First-principles data

At the optB88-vdW level, intermetallic SrIrCuZn (R3m, No. 160) (remark: doubtful: it includes the strain energy of another functional's geometry) shows an E_form of -0.2 eV atom⁻¹.

At the DFT (PBEsol) level, SrPb2TeSe2 (Imm2, No. 44) shows a ρ of 7.077 g/cc, an average nearest-neighbor distance ⟨d_NN⟩ of 3.082 angstrom, a lattice parameter a of 4.429 angstrom, a b of 6.267 angstrom, a unit-cell edge length c of 13.32 angstrom and an avg. distance from Te to its 6 NNs of 3.206 angstrom.

At the MACE-MPA-0 (machine-learned potential) level, intermetallic NbW2Mo (F-43m, No. 216) shows a bulk modulus K of 327 GPa.

At the DFT-LDA level, L21 Co2MnGa shows a D(E) averaged from about 0.4 eV below to about 0.4 eV above E_F of 0.755 states/eV per atom, a spin polarisation near the Fermi level of 61.91 % and a highest spin moment of any atom of 2.574 Bohr magnetons. Measurements on it find an ordered moment of 3 μB (L21, for Mn).

According to r2SCAN meta-GGA, the point defect Hf_Y^× (site 2 of 2) in Y2HfZrN4 (yttrium hafnium zirconium nitride) (P2/m, No. 10) (calculated in a cell of 32 atoms) has a D(E) averaged from about 0.4 eV below to about 0.4 eV above E_F of 0.243 states/eV per atom.

According to HSE06 hybrid DFT, a neutral S vacancy (site 2 of 2) in SrCu2GeS4 (P3221) (24-atom cell, from the pure elements) (remark: doubtful: it includes the strain energy of another functional's geometry) has a defect formation enthalpy ΔH_f of 2.1 eV.

At the EAM (force field) level, intermetallic FeCo4Ni4 (I4/mmm, No. 139) shows an elastic constant C44 of 110.1 GPa, a Poisson's ratio ν_H in the Hill approximation of 0.325, a polycrystalline longitudinal elastic wave velocity v_l of 5.473 km/s, a transverse wave speed c_T in a polycrystalline solid of 2.788 km/s and a Θ_D (elastic) of 417.2 K.

According to BEEF-vdW, a (110)-oriented film of ScZr4N5 (scandium zirconium nitride) (approx. thickness: 10 Å, orientation: {210} (parent cubic basis)) has a WF of 2.8 eV.

At the DSH level, the point defect Au_Ta in beta-TaNO (P21/c, No. 14) (sublattice concentration 1/8) shows a calculated largest energy gap near the Fermi level of 1.856 eV and a calculated E_gap (HOMO-LUMO) of 1.856 eV. Measurements on undoped TaNO (P21/c) find a band gap of 2.5 eV.

At the RS-DDH level, Rb10CuAuO4Te2 (I4/mmm, No. 139) shows a median optical transition energy E_med of 8.343 eV.

At the DFT (PBEsol) level, Ba substituting for Ca in CaCu3S3 (R-3) (1 in 8) shows a substitution energy E_sub of 0.5 eV.

At the DFT (PBEsol) level, the (110) face of intermetallic NbMo (Pm-3m, No. 221) (9.0 Å thick film) shows a calculated energy band gap of 0.0 eV.

At the HSE06 hybrid DFT level, the (110) surface of PbCO2Cl (C2/m) (16.6 Å film) shows an electron affinity χ of 2.9 eV.

According to optB88-vdW, the point defect La_Y (next to 3 As and 3 Bi) in Y6As2SbBi3 (P-1, No. 2) (sublattice concentration 1/18) (remark: doubtful: it includes the strain energy of another functional's geometry) has a substitution energy E_sub of 0.0 eV.

At the r2SCAN meta-GGA level, the (001) face of Y2GeSb (Cmcm, No. 63) (8.2 Å thick film) shows an average nearest-neighbor distance ⟨d_NN⟩ of 2.885 angstrom, a separation of the film's two opposite outermost atomic planes of 6.989 angstrom and a shortest interatomic distance d_min of 2.581 angstrom.

According to r2SCAN+D3(BJ), a 2D sheet of In2Sb2Se3Te3 (C2/m, No. 12) (2-layer slab) (remark: doubtful: the cells may differ in a second way, such as a distortion that only some of them made, so their differences needn't come from the stated change) has an energy of cleavage of 0.2 J/m^2.